First-principles data

Formula	System	Functional	Remark	Result
Na2Si2O5 (amorphous)	one He atom, at rest in the lowest-energy site of one cell, centered 2.71 Å from the nearest atom of the pristine glass, shortest contact He–Na 2.72 Å	r²SCAN+rVV10	a learned potential made the glass	harmonic wavenumber of the guest with the glass held still (highest mode) 150 cm-1; harmonic wavenumber of the guest with the glass held still (2nd highest mode) 110 cm-1; harmonic wavenumber of the guest with the glass held still (3rd highest mode) 80 cm-1
W on Hf's site near the interface of amorphous HfO2 on monolayer WSe2	1.8 Å into the amorphous HfO2 from interface 1, at a site bonded to 5 O	HSE06+D3(BJ)	one site in one model; includes a wider rearrangement of the stack; this method missed its lab check	effective correlation energy U (charge +1) 0.93 eV